Computed values

Compound & Space group & System & Method & Average lateral strain [%] \\
\hline
W4MoN5 & P-6m2 & [0001] axis strained uniaxially by -0.5% & DFT (r2SCAN) & 0.166 \\
t-ZrO2 & - & [001] axis strained uniaxially by +1.2% & DFT (PBEsol) & -0.129 \\
CrHf4NbN6 & P-3m1 & [0001] axis strained uniaxially by +2.4% & DFT (PBEsol) & -0.764 \\
RbCa4AsO3 & P-6m2 & [0001] axis strained uniaxially by -1.6% & DFT (PBE) & 0.163 \\
MoSi2-type Au2Al & I4/mmm & [001] axis strained uniaxially by -2% & DFT (PBEsol) & 0.958 \\
α-quartz GeO2 & P3121 & +1.5% uniaxial strain along [11-20] & DFT (PBE) & -0.327 \\
Mo3Mn3Pt2 & P-6m2 & [1-100] axis strained uniaxially by +2.4% & DFT (PBEsol) & -0.690 \\
HfMoPb2S4 & P-6m2 & [1-100] axis strained uniaxially by +3% & rev-vdW-DF2 & -0.796 \\
BiSb3Te6 & R3m & -1% uniaxial strain along [1-100] & PBE+D3(BJ) & 0.326 \\
ScInN2 & P4/mmm & [110] axis strained uniaxially by -2% & DFT (PBEsol) & 0.595 \\
WMo3Se2Te6 & P3m1 & [0001] axis strained uniaxially by +0.75% & rVV10 & -0.063 \\
Ge3Si3N8 & P-6 & [0001] axis strained uniaxially by -0.5% & DFT (PBEsol) & 0.099 \\
A-type Gd2O3 & - & [11-20] axis strained uniaxially by -3% & DFT (PBEsol) & 1.512 \\
TiNbN2 & P4/mmm & [001] axis strained uniaxially by -0.5% & DFT (PBEsol) & 0.072 \\
Mo2SeTe3 & P3m1 & [0001] axis strained uniaxially by -0.8% & rev-vdW-DF2 & 0.062 \\
IrCoAl2 & P4/mmm & [001] axis strained uniaxially by +1.2% & DFT (PBEsol) & -0.340 \\